DFT results

Compound	Symmetry	System	Functional	Remark	Result
In2Sr3As4	No. 12	-	r²SCAN	-	direction-averaged hole mass mh (harmonic mean) 0.427 m_e
ZnCdSn2O6	R32	-	PBEsol+U	-	direction-averaged hole mass mh (harmonic mean) 1.838 m_e
Ba4N2HBr	No. 166	-	PBEsol	-	direction-averaged hole mass mh (harmonic mean) 1.226 m_e; GH 19.64 GPa; Young's modulus E in the Hill approximation 50.49 GPa; c11 68.53 GPa; c12 27.07 GPa
Ba2PoMnO6	No. 225	-	vdW-DF-C09	not the ground state	direction-averaged hole mass mh (harmonic mean) 0.301 m_e; maximum site-projected spin moment 2.671 μ_B
Ag2TeI4	I4/m	-	PBEsol	-	direction-averaged hole mass mh (harmonic mean) 1.083 m_e; GH 7.18 GPa; Young's modulus E in the Hill approximation 17.85 GPa; c11 22.52 GPa; c12 3.01 GPa
Sr2SnP2	Cmc21	-	LDA	-	direction-averaged hole mass mh (harmonic mean) 0.292 m_e
SrNb2O6	P-31m	-	PBEsol	doubtful	direction-averaged hole mass mh (harmonic mean) 3.513 m_e
antimony trisulfide	No. 11	isolated sheet, 1-layer	rVV10	-	direction-averaged hole mass mh (harmonic mean) 0.188 m_e
BiCaO2I	No. 63	-	TM	doubtful	direction-averaged hole mass mh (harmonic mean) 0.822 m_e
Ga2TeSe	No. 12	isolated sheet, 2 monolayers	PBEsol+D3(BJ)	-	direction-averaged hole mass mh (harmonic mean) 1.756 m_e
Cs2CdGeSO3	P1	-	r²SCAN	doubtful	direction-averaged hole mass mh (harmonic mean) 2.706 m_e
ZrSHBr	No. 160	-	LDA	-	direction-averaged hole mass mh (harmonic mean) 1.005 m_e
Tl2CSe2S	No. 9	-	r²SCAN	-	direction-averaged hole mass mh (harmonic mean) 1.232 m_e; excess enthalpy over a mechanical mixture of C2/c Tl2CS3 and C2/c Tl2CSe3 -4.336 meV/atom
Cs2ScInO4	P2/m	-	r²SCAN	doubtful	direction-averaged hole mass mh (harmonic mean) 1.067 m_e
Ni4Y3LaO10	No. 6	-	r²SCAN	doubtful	direction-averaged hole mass mh (harmonic mean) 8.110 m_e
CoTeMoO6	P21212	sheet, 2 layers	HSE06	not the ground state	direction-averaged hole mass mh (harmonic mean) 4.654 m_e; maximum site-projected spin moment 2.705 μ_B
Cs3H2F	No. 139	-	r²SCAN	-	direction-averaged hole mass mh (harmonic mean) 0.938 m_e
HfSeH2	No. 166	isolated sheet, 3 monolayers	r²SCAN+rVV10	-	direction-averaged hole mass mh (harmonic mean) 0.461 m_e
Be2In4SiGeN8	Amm2	-	HSE06	-	direction-averaged hole mass mh (harmonic mean) 0.437 m_e; excess enthalpy over a mechanical mixture of I-42m BeIn2SiN4 and I-42m BeIn2GeN4 2.869 meV/atom
NbRbCl6	No. 148	-	LDA	-	direction-averaged hole mass mh (harmonic mean) 7.987 m_e
ZnCdGe2O6	No. 15	-	BEEF-vdW	doubtful	direction-averaged hole mass mh (harmonic mean) 2.970 m_e
Cs2MgBr4	I4/mmm	-	MS1	doubtful	direction-averaged hole mass mh (harmonic mean) 1.778 m_e
AlGaGe2Se2	P2/m	-	TASK	-	direction-averaged hole mass mh (harmonic mean) 0.207 m_e
AgFeKF6	No. 5	-	HSE06	doubtful	direction-averaged hole mass mh (harmonic mean) 5.175 m_e